a single Au adatom on Cu(110) / RPBE (remark: the same calculation in r2SCAN+rVV10 missed its lab check on metal adatoms) / adatom adsorption energy E<sub>ads</sub> (gas-phase atom as zero, negative if bound): -2.838 eV
Ir(C<sub>2</sub>H<sub>4</sub>)* → Ir* + C<sub>2</sub>H<sub>4</sub>* on the Al/Ir-terminated IrAl(110) surface with 5.9 AlCl nm⁻² preadsorbed, 1.02 nm² of surface per periodic cell / harmonic transition-state theory on optB88-vdW//rev-vdW-DF2 (remark: the same calculation in rev-vdW-DF2 missed its lab check on clean surfaces' barriers; an adsorbed state may be short-lived; the layer rearranges into a higher form than its reference, and a lower one may exist; only an estimate, as no saddle converged) / log10 of the reverse reaction rate per site in s⁻¹ at unit coverages and 300 °C: 0.0
hydroxylated α-cristobalite SiO<sub>2</sub>(101) (single silanols, 4.9 OH/nm²), O atom (in C6H18N3O3Zr; bonded to H and O; donating an H bond to O) of the adsorbed product of the step O-Zr(NMe2)3* + O3 → O-Zr(NMe2)2(NMeCH2-OOOH)* (earlier: Zr(NMe2)4 binds at O-H and loses NMe2 as HNMe2), at a coverage of 0.61/nm² / r²SCAN ΔSCF on r²SCAN+rVV10 geometries (remark: its lab check passed, but had no case like this; the product may have lower forms) / initial-state term of ΔE<sub>B</sub>(O 1s) relative to the substrate line: 1.56 eV
hydroxylated rutile SnO2(110), with 4.7 terminal OH and 4.7 bridging OH per nm², reaction O-H* + O-SnBr3* → (O)2SnBr2* + HBr (later ligand exchange; following O-H* + SnBr4 → O-SnBr3* + HBr; the grafted Sn is bonded to one O and one OH of the surface), 1.29 nm² cell / RPBE//r²SCAN+rVV10 (remark: not checked against measurements; sensitive to the slab's thickness) / ΔE<sub>rxn</sub> (separated products): 0.89 eV / surface reaction energy excluding product desorption: 1.07 eV / E<sub>des</sub> of the gaseous product: -0.18 eV
MoO<sub>2</sub>Br<sub>2</sub>/SiHCl<sub>3</sub>/H<sub>2</sub> thermal ALD of Mo<sub>5</sub>Si<sub>3</sub> (dosed in that order) on Si-terminated Mo<sub>5</sub>Si<sub>3</sub>(110), doses: 10 Pa for 2 s then 100 Pa for 10 s then 100 Pa for 10 s, with 5 s purges / a mean-field microkinetic model on optB88-vdW//rev-vdW-DF2 (worse than guessing on published processes) (remark: this model missed its lab check; some by-products' volatility is assumed; saturation is unsure, as dense layers rebuild the surface; no growth of Mo5Si3, with solid SiO2 favoured; that may be false, as this functional puts deposition too far uphill) / net growth per cycle (GPC) of Mo at 400 °C: 0.00 atoms/nm² / net growth per cycle (GPC) of Si at 400 °C: 0.00 atoms/nm²
amorphous In-Ga-Zn oxide (In:Ga:Zn = 2:1:3), hydroxyl's O at interstitial H (charge +1) / r²SCAN with half a core hole (remark: such values missed their lab check; a learned potential made the glass; some sites include a lasting rearrangement of the glass) / mean O K-edge NEXAFS onset of the 5 sites having 1 In, 1 Ga and 1 Zn as bonded neighbours (threshold of 0.25 Mb, spectra broadened by 1 eV and calibrated to the experimental peak of ZnO): 533.73 eV / mean O K-edge absorption threshold energy over the 5 sites coordinated to 1 In and 2 Zn (defined at 0.25 Mb, 1 eV broadening, energy axis calibrated on the measured ZnO peak): 533.50 eV / O K-edge XAS onset energy averaged over the 5 sites coordinated by 3 Zn (at a cross section of 0.25 Mb, broadened by 1 eV, aligned to the experimental ZnO peak): 533.94 eV / O K-edge NEXAFS centroid position (528 to 548 eV, broadened by 1 eV, energy axis calibrated on the experimental ZnO peak, mean of 29 absorbing sites): 540.02 eV / min E<sub>centroid</sub> across 29 sites for O K-edge XAS (528–548 eV, 1 eV broadening, calibrated on the measured ZnO peak): 539.47 eV / centre of gravity of the oxygen K-edge X-ray absorption from 528 to 548 eV, with 1 eV broadening and the energy scale set by the measured ZnO peak, largest of 29 site values: 540.50 eV
clean Au(100) surface after uptake of 8.9 F atoms/nm², simulation cell with a 1.34 nm² cross-section parallel to the surface / RPBE//r²SCAN+rVV10 (remark: a rebuilt layer, which a real surface needn't reach; r2SCAN+rVV10 missed its lab check on level shifts) / E<sub>vac</sub> − E<sub>F</sub>: 6.41 eV / work-function difference, modified minus unmodified surface: 1.56 eV
reaction Pt(CH<sub>3</sub>)<sub>2</sub>(CO)<sub>2</sub>* → Pt(CH<sub>2</sub>)(CH<sub>3</sub>)(CO)<sub>2</sub>* + H* on Si-terminated PtSi(011) (axes b < a < c) precovered with 5.7 Cl per nm², 1.58 nm² of surface per periodic cell / harmonic transition-state theory on RPBE//rev-vdW-DF2 (remark: the surface itself rearranges; may be too fast, as any rise to the separated fragments isn't counted) / log10 of the reactive sticking coefficient at 300 °C, neglecting site blocking by the layer: -29.2
diffusion of the pair of substitutional Cu and a vacancy on Si sites along the (011) twin boundary in MnP-type NiSi / r2SCAN meta-GGA (remark: not checked against measurements) / activation energy for migration along [01-1]: 1.43 eV
InF<sub>3</sub>(01-12) facet, ligand transfer F* + AlCl3 → Cl* + AlFCl2, which hands Cl to a top In atom (originally bonded to 6 F), simulation cell with a 1.17 nm² cross-section parallel to the surface / rev-vdW-DF2//r²SCAN+rVV10 (remark: not checked against measurements) / pre-reaction adsorption energy, negative for a bound state: -2.22 eV / reaction energy at infinite separation of both reactants and products: -0.59 eV / reaction energy with products still adsorbed, relative to the separated reactants: -1.75 eV / desorption energy (E<sub>des</sub>) of the gas-phase product: 1.15 eV
RuOF<sub>4</sub> on Ru(0001) with 11.8 preadsorbed Si atoms per nm², 1.02 nm² of surface per periodic cell / rev-vdW-DF2 (remark: this method missed its lab check on clean surfaces; the surface itself rearranges; an adsorbed state may be short-lived; it may split as it lands; the layer has a lower arrangement that the search missed) / E<sub>ads</sub> (negative if bound): -6.94 eV / ΔE<sub>ads</sub> relative to the clean surface (positive = weaker adsorption): -2.34 eV
amorphous indium gallium zinc oxide with an atomic ratio of In:Ga:Zn = 2:3:1, O atom (neighbours Zn at 1.98 Å (which has 5 O), In at 2.14 Å (6 O), In at 2.22 Å (4 O), In at 2.35 Å (6 O); 3.53 Å from the defect) at an O vacancy (charge 0; the missing O was bonded to 1 In, 1 Ga and 1 Zn; nearest metals In at 1.8 Å, Ga at 2.0 Å, Zn at 2.2 Å, In at 3.3 Å and In at 3.5 Å) / LAK on r²SCAN geometries (remark: such values missed their lab check; a learned potential made the glass; includes a lasting rearrangement of the glass) / oxygen-17 quadrupolar coupling C_Q: -1.74 MHz / EFG asymmetry parameter η: 0.23